Simulation summary

- beta-Si3N4 [P63/m], P on N's site, on the N site with 3 Si neighbours at a mean 1.73 Å, net spin 0 μB at charge +2 and 1 μB at charge +1: HSE06 + one-dimensional multiphonon theory (remark: one charge is never the lowest (negative U); such values missed their lab check badly, and real capture can be far faster) direct multiphonon hole capture cross-section at 300 K, charge state +1 6.3e-18 cm², direct multiphonon hole capture cross-section at 150 K, charge state +1 4.7e-19 cm², direct multiphonon hole capture cross-section at 450 K, charge state +1 2e-17 cm², hole trapping coefficient at 300 K via direct multiphonon emission, trap charge state +1 prior to capture 7.3e-11 cm³/s, thermal activation energy of σp near 300 K, hole capture by the defect in charge state +1 0.08 eV
- baddeleyite-type hafnium oxide, Hf vacancy, total magnetic moment 0 μB for q = -2 and 1 μB for q = -3, metastable configuration at q = -2: DD-r²SCAN + one-dimensional multiphonon theory with HSE06 coupling (remark: one charge is never the lowest (negative U); a lower electronic state was found; one vibration describes it poorly; the host also self-traps holes; other routes probably dominate; such values missed their lab check badly, and real capture can be far faster) direct multiphonon hole capture cross-section at 300 K, charge state -3 1.1e-15 cm²